Calculated properties

formula; space group; system; functional; remark; result; expt.
CaY2O4; Fd-3m; -; AM05; -; "mean electronic relative permittivity 3.725; long-wavelength refractive index (mean over directions) 1.930; birefringence (extraordinary less ordinary index) 0.000"; -
Sc2InS; R-3m; -; SOGGA; -; volume 20.1 Å³ per atom; -
Zn6S3Se2Te; P3m1; -; HSE; -; volume 22.5 Å³ per atom; -
Hf2SnSTe3Se2; P1; -; rVV10; -; energy of formation -0.75 eV per atom; -
CdIn2PbO6; R3; -; HSE; without LO-TO splitting; top optical phonon 607 cm⁻¹; -
Rh5Pb3; Cmmm; -; HSE; without LO-TO splitting; top optical phonon 208 cm⁻¹; -
Hg4STe3; P3m1; -; HSE; -; energy of formation -0.22 eV per atom; -
Fe3PdN; Pm-3m; -; MS-PBEl; -; "density of states within about 0.2 eV of the Fermi level 0.666 states/eV per atom; spin polarisation near the Fermi level -75.05 %; largest spin moment on one atom 2.750 μB"; -
NbNi2Al3; P4/mmm; -; vdW-DF; -; volume 14.2 Å³ per atom; -
Cs2H2S; I4/mmm; -; PET-OMAD-S (machine-learned potential); -; energy of formation -0.64 eV per atom; -
HgI2; Cmc21; at 2 GPa; DD-PBE0; -; theoretical smallest direct gap 2.765 eV; HgI2 (tetragonal (red), P42/nmc) at ambient pressure: band gap = 2.1 eV (single crystal)
Cs2AuF; R-3m; -; SevenNet-l3i5 (machine-learned potential); without LO-TO splitting; top optical phonon 83 cm⁻¹; -